Simulation summary

Calculations on monoclinic Al3 Ga2 Zn2 [C2/m, No. 12] with r2SCAN yield a closest Zn–Al contact distance of 2.76 angstrom and a closest Zn–Ga contact distance of 2.79 angstrom.